Computed values

DFT-HSE06 run on monoclinic Ga2O3, O vacancy paired with substitutional Ca on the Ga site, 3 Ga around the O site (mean 1.91 Å) and 6 O around the Ga site (mean 2.00 Å), M = 0 μ_B for charge +1, 1 μ_B for charge 0 (remark: one charge is never the lowest (negative U); the host also self-traps holes; such energies were too low in their lab check) finished: vertical photoluminescence energy for hole capture at charge 0 = 1.45 eV
DD-r²SCAN run on monoclinic O2Zr, interstitial vanadium diffusion, path: the lowest for long-range travel along one line, charge +2 (remark: not checked against measurements) finished: diffusion barrier = 2.56 eV
r²SCAN on HSE06 geometries run on ordered Hf0.5Zr0.5O2 [Pc], H interstitial paired with substitutional Y on the Hf site, polar orthorhombic phase, Hf and Zr in alternate (001) planes, charge +1, spin 1/2, about C1 symmetry, nucleus: Y with 8 O at 2.14 to 3.06 Å and 1 H at 2.74 Å, part of the defect, 2.38 Å from the atom with the most spin finished: local spin population from Voronoi analysis = -0.001 electrons
G0W0@ωB97X-D3(BJ)//ωB97X-D3(BJ) run on gaseous AsCl2(NEtMe), name: dichloro(ethylmethylamino)arsine (remark: not checked against measurements) finished: vertical ionization energy from occupied level 17 (counted from the HOMO, degenerate levels as one) = 20.5 eV, vertical ionization energy from occupied level 18 (counted from the HOMO, degenerate levels as one) = 22.5 eV, vertical ionization energy from occupied level 19 (counted from the HOMO, degenerate levels as one) = 24.4 eV, vertical ionization energy from occupied level 20 (counted from the HOMO, degenerate levels as one) = 24.5 eV, vertical ionization energy from occupied level 21 (counted from the HOMO, degenerate levels as one) = 25.6 eV, vertical ionization energy from occupied level 22 (counted from the HOMO, degenerate levels as one) = 28.5 eV
r²SCAN with half a core hole run on amorphous 5:1:6 indium-gallium-zinc oxide, O atom (neighbours Zn at 1.94 Å (which has 4 O), Zn at 1.94 Å (4 O), In at 2.14 Å (6 O); 3.61 Å from the defect) at an O vacancy (charge 0; the missing O was bonded to 1 In and 3 Zn; nearest metals In at 1.8 Å, Zn at 1.9 Å, Zn at 2.1 Å, Zn at 2.7 Å and Zn at 3.7 Å), broadening width 1 eV, energies corrected to reproduce the experimental peak in ZnO (remark: not checked against measurements; a learned potential made the glass) finished: X-ray absorption cross-section σ at O K-edge peak 1 of 4 = 1.14 Mb, σ_abs at O K-edge peak 2 of 4 = 0.94 Mb, O K-edge absorption cross section at the 3rd of 4 peaks = 0.50 Mb, oxygen K-edge X-ray absorption cross section at peak 4 of 4 = 0.52 Mb
r²SCAN+rVV10 run on Ti(0001) with adsorbed HCOOH and no other surface species or termination layer, coverage 0.84 per nm², reacted: split into CHO2 (on Ti) and H (on Ti), 1 O-H bond opened (remark: this method missed its lab check; the slab's magnetism is unchecked; the slab's magnetism is probably much exaggerated; other products may be lower) finished: reactive chemisorption energy, gas-phase reference (negative = exothermic) = -5.68 eV
DFT-PBEsol run on amorphous Ti60Si15C25, melt-quenched (remark: some light atoms bonded to each other; a learned potential made the glass) finished: minimum Si–Si interatomic distance = 2.31 Å, smallest distance between silicon and carbon atoms = 1.88 Å, smallest distance between silicon and titanium atoms = 2.38 Å, minimum C–C interatomic distance = 1.44 Å, smallest distance between carbon and titanium atoms = 1.98 Å, minimum Ti–Ti interatomic distance = 2.42 Å
PBEsol on HSE06 geometries run on AlN, H interstitial paired with substitutional Li on the Al site, charge +1, spin 1, about Cs symmetry, nucleus: Al with 4 N at 1.86 to 1.94 Å and 1 Li at 2.54 Å, 1.94 Å from the atom with the most spin, mean of 2 alike (remark: the ground state is unsure; the isotropic part lacks core polarization) finished: isotropic ²⁷Al HFCC = -9.47 MHz, ²⁷Al anisotropic hyperfine constant b (A∥ = a + 2b) = 0.65 MHz
DFT-r2SCAN run on interstitial H in amorphous In-Nb oxide (In:Nb = 5:1) (remark: a learned potential made the glass; probably too shallow; leaves out levels buried in the valence band) finished: SD over sites of the filled KS level of H, q = -1 = 0.11 eV
DFT-r2SCAN run on AlAs [F-43m], (111)[11-2] shear at a constant hydrostatic pressure of 8 GPa, other stress components relaxed, stress and strain relative to the hydrostatic state finished: enthalpy change on shearing to 21% strain at constant pressure = 74.2 meV per atom, enthalpy change on shearing to 24.5% strain at constant pressure = 95.7 meV per atom, enthalpy change on shearing to 28% strain at constant pressure = 118.4 meV per atom, enthalpy change on shearing to 31.5% strain at constant pressure = 141.7 meV per atom, enthalpy change on shearing to 35% strain at constant pressure = 165.2 meV per atom, enthalpy change on shearing to 38.5% strain at constant pressure = 188.3 meV per atom
RPBE//rev-vdW-DF2 run on elementary step SiH2I2* → SiHI2* + H* on the Si termination of Mo3Si(110) at 5.9 nm⁻² I precoverage, simulation cell of 1.35 nm² in the surface plane (remark: the layer rearranges into a higher form than its reference, and a lower one may exist) finished: reverse activation barrier from the separately adsorbed products = 0.30 eV
LAK on r²SCAN geometries run on amorphous In-Zn oxide (In:Zn = 5:1), O atom (bonded to 4 In; 3.61 Å from the defect) at interstitial H (charge +1; as a hydroxyl; nearest metals In at 2.6 Å, In at 2.7 Å, In at 2.8 Å, In at 2.9 Å and In at 3.1 Å) (remark: such values missed their lab check; a learned potential made the glass) finished: ¹⁷O quadrupole coupling constant (C_Q) = -2.08 MHz
PBE0-D3(BJ)/SMD//B3LYP-D4 run on aqueous-phase Si–N bond scission by F⁻/NH4⁺ in the SiN_x model cluster Si(NHSiH3)F2-NHSiH3, associative route in 1 M pre-associated etchant with 3 extra explicit solvent waters (remark: this method missed its lab check; the change with temperature is unreliable; a lower path may exist; ωB97M-V's Si-N barriers are far below those from measured etch rates) finished: log10 of the per-bond transition state theory rate in s⁻¹ at 80 °C with 1 M preformed etchant complex = 3.9
PBE0-D3(BJ)/SMD//B3LYP-D4 with no outer waters run on aqueous conversion of [Sn(NO3)2(H2O)2] (roughly pentagonal pyramidal, singlet, ligand bound by 4 O) to [Sn(NO3)2(H2O)3] (square pyramidal, singlet, ligand bound by 2 O), balanced by liquid water; ligand, in any protonation state: nitrate (remark: not checked against measurements) finished: standard Gibbs free energy change at 25 °C = 4.4 kJ mol⁻¹
ωB97M-V/SMD//B3LYP-D4 run on Si–Ge bond cleavage in Si(GeH3)3-GeH3 (SiGe cluster model) by OH⁻ and N(CH3)4⁺ in aqueous solution, associative route in 1 M pre-associated etchant with 3 extra explicit solvent waters (remark: this method missed its lab check) finished: G(reactant complex) − G(separated reactants) at 25 °C = 26.5 kJ mol⁻¹, relative Gibbs energy of TS1 (Si-O formation, 25 °C, separated reactants taken as zero) = 44.1 kJ mol⁻¹, G_rel of the 1st intermediate (adduct, T = 25 °C, referenced to separated reactants) = 29.0 kJ mol⁻¹, Gibbs free energy of the second intermediate (bond cleaved, new group on the central atom) relative to the separated reactants at 25 °C = 19.5 kJ mol⁻¹, Gibbs free energy of TS3 (H transfer) relative to the separated reactants at 25 °C = 28.1 kJ mol⁻¹, ΔG_PC relative to isolated reactants (T = 25 °C) = -45.0 kJ mol⁻¹
ωB97M-V//ωB97X-D3(BJ) run on the product complex of the gas-phase protolysis Zr(N(CH3)2)4 + HCl → Zr(N(CH3)2)3Cl + HN(CH3)2, singlet (remark: not checked against measurements) finished: relative enthalpy at 298 K (vs. separated reactants) = -184.7 kJ mol⁻¹
harmonic transition-state theory on r²SCAN+rVV10//rev-vdW-DF2 run on reaction H2* → 2 H* on Si-terminated MnP-type RhSi(011) (axes b < a < c) precovered with 8.8 Cl per nm², simulation cell of 1.58 nm² in the surface plane (remark: the same calculation in rev-vdW-DF2 missed its lab check on clean surfaces' barriers) finished: decadic logarithm of the forward rate coefficient in s⁻¹ at 200 °C = 13.0, decadic logarithm of the forward rate coefficient in s⁻¹ at 300 °C = 13.1, decadic logarithm of the forward rate coefficient in s⁻¹ at 400 °C = 13.1, lg(k_rev/s⁻¹) at 300 °C, site-normalised, unit coverages = 6.5, base-10 logarithm of the reaction probability per incident gas molecule at 300 °C, if not blocked by the layer = -0.5
r²SCAN ΔSCF on r²SCAN+rVV10 geometries run on fluorinated wurtzite ZnO(10-10) with 11.9 F per nm², Cl atom (bonded to Si, and to Zn of the surface) of intact adsorbed SiMe3Cl, 0.75 nm⁻² coverage (remark: its lab check passed, but had no case like this; the surface is metastable, as it has a lower form; at best metastable, as a reacted form is lower; a bond of the surface opens) finished: Cl 2p3/2 core ionization energy (relative to the vacuum level of the surface with no adsorbate, calibrated using one experimental peak) = 206.70 eV
PBEsol with a finer k-mesh on r²SCAN+rVV10 geometries run on (001)-oriented polar orthorhombic Hf0.5Zr0.5O2 (space group Pca2_1) between short-circuited (110)-oriented molybdenum electrodes, 8 cation planes thick, ordered alloy, bcc Mo strained to fit the film, abrupt single-domain model, polarization counted from cubic fluorite, with 1 O removed for each outermost cation at its top interface, at the bottom electrode (remark: the same calculation in r2SCAN+rVV10 missed its lab check; includes any change in the interface's bonding) finished: Δφ_Bn on switching P from pointing toward the electrode to pointing away from it = -0.20 eV
harmonic transition-state theory on RPBE//rev-vdW-DF2 run on Ir(CH2CHCH2)3* + H* → Ir(CH2CHCH2)2* + CH3CHCH2* on Ir(211) (5.5 H/nm² precoverage), simulation cell of 1.82 nm² in the surface plane (remark: only an estimate, as no saddle converged; may be too fast, as any rise to the separated fragments isn't counted) finished: 200 °C forward rate constant per site at unit coverages, log10(k/s⁻¹) = -0.1, 300 °C forward rate constant per site at unit coverages, log10(k/s⁻¹) = 2.1, 400 °C forward rate constant per site at unit coverages, log10(k/s⁻¹) = 3.7
rev-vdW-DF2 run on the reaction Al(CH3)2Cl* → Al(CH3)2* + Cl* on Al/Co-terminated CoAl(110) precovered with 3.3 PF3 per nm², 0.91 nm² cell (remark: this method missed its lab check on clean surfaces' barriers; the saddle is mainly another motion than the bond's breaking) finished: transition-state energy relative to the gas-phase reactant = -1.13 eV
RPBE//rev-vdW-DF2 run on dissociation of adsorbed SiClCH3 into adsorbed SiCH3 and Cl on Mo/Si-terminated tetragonal MoSi2(110) finished: forward activation barrier from the adsorbed reactant = 0.02 eV
r²SCAN on r²SCAN+rVV10 geometries run on bare Ru(0001), C atom (bonded to H and 2 C, and to Ru of the surface; C-C 1.44 to 1.45 Å, C-surface Ru 2.42 Å) of intact adsorbed Mo(C6H6)2, coverage 0.99 per nm² (remark: partly dissociated, with a bond stretched by over 18%; at best metastable, as a reacted form is lower) finished: initial-state Bader charge of C (no core hole) = -0.19 e, net Bader charge of the core-ionized carbon atom, core-hole charge included = -1.20 e, adsorbate's uptake of Bader electrons in response to core ionisation (overstates the charge transfer) = 0.89
PBEsol on HSE06 geometries run on zinc-blende Si0.5Ge0.5, substitutional P on the Si site paired with substitutional P on the Ge site, an ordered alloy, charge +1, spin 1/2, about C3v symmetry, nucleus: Ge with 1 P at 2.38 Å and 3 Si at 2.39 to 2.41 Å, 2.38 Å from the atom with the most spin, mean of 3 alike finished: local spin population from Voronoi analysis = 0.027 electrons
DD-PBE0 on HSE06 geometries run on MgO, substitutional B on the Mg site paired with substitutional B on the Mg site, charge -1, spin 1/2, about C2v symmetry, nucleus: Mg with 6 O at 2.03 to 2.18 Å, 2.67 Å from the atom with the most spin, mean of 4 alike finished: C_Q(²⁵Mg) = 5.72 MHz, local spin population from Voronoi analysis = 0.002 electrons
r²SCAN+rVV10 run on α-cristobalite SiO2(101) with 4.9 single silanols per nm², band of the scissor of CH2 bonded to two C (mixed with the bend of CH bonded to two C and Ru; 2 modes per cell) at the reacting site after the step Ru(chd)(CO)3 → Ru(chd)(CO)2* + CO (chd = 1,3-cyclohexadiene), 1.6 nm² cell (remark: such values missed their lab check in r2SCAN+rVV10; the product may have lower forms) finished: lowest harmonic frequency in the band = 1476 cm⁻¹, highest harmonic normal-mode frequency within the band = 1500 cm⁻¹
DFT-HSE06 run on ordered Ga0.5Al0.5Sb [P-4m2], substitutional P on the Ga site, alloy with an ordered atomic arrangement finished: E_ZPL (hole capture, initial charge 0) = 0.60 eV, lattice relaxation energy for hole capture by the 0 charge state = 0.10 eV, average phonon energy for hole capture in charge state 0 = 26 meV, lower bound on the Huang–Rhys factor S for hole capture in charge state 0 = 3.8, classical nonradiative hole-trapping barrier (defect charge 0 before capture) = 0.67 eV, peak emission energy E_em for hole capture at charge 0 (if radiative) = 0.51 eV
RPBE on rescaled rev-vdW-DF2 geometries run on NiSi(010) slab with one Sc atom substituted at the Ni site 5.0 Å below its Ni/Si-terminated surface, cell edges b₀ < a₀ < c₀ (remark: the same calculation in rev-vdW-DF2 missed its lab check on pure metals) finished: E_f(Sc_Ni) vs. solid Sc and FM bulk Ni = 1.93 eV
HISS run on oxygen interstitial (O_i) in a-In-Ga-Zn-O with In:Ga:Zn = 2:1:2, site where it relaxes to a peroxide ion in the 0 charge state, with one O coordinated to Zn at 1.94 and 1.95 Å and the other to Ga at 1.90 Å and Zn at 2.10 Å (remark: a learned potential made the glass; not checked against measurements, and a related check on crystals missed; a single hole may be bound too weakly; one site in one model; includes a lasting rearrangement of the glass; a lower form of another sort isn't counted) finished: E_CBM - E(0/-) = 0.56 eV
rev-vdW-DF2 run on the reaction HfCp2(NH)* → HfCp2* + NH* on Hf/N-terminated HfN(100) (remark: this method missed its lab check; an adsorbate's ring lies on the surface, and has nearly left its metal; the barrier may be far too high, as the path may not begin at the reactant's lowest pose) finished: forward activation barrier from the adsorbed reactant = 2.08 eV
LAK with a full core hole on r²SCAN geometries run on amorphous 1:1:2 indium-gallium-zinc oxide, O atom (neighbours Zn at 1.90 Å (which has 4 O), Zn at 2.04 Å (4 O), In at 2.14 Å (5 O), In at 2.39 Å (6 O)), pristine, quenched model 8, 1 eV broadening, energies calibrated against the measured ZnO peak (remark: not checked against measurements; a learned potential made the glass) finished: X-ray absorption cross-section σ at O K-edge peak 1 of 4 = 0.98 Mb, σ_abs at O K-edge peak 2 of 4 = 0.64 Mb, O K-edge absorption cross section at the 3rd of 4 peaks = 0.61 Mb, oxygen K-edge X-ray absorption cross section at peak 4 of 4 = 0.45 Mb
RPBE run on a single Re adatom on Au(111) (remark: the same calculation in r2SCAN+rVV10 missed its lab check on barriers) finished: E_a for hopping along the fast-diffusion direction = 0.103 eV, activation energy for adatom exchange with a surface atom = 0.184 eV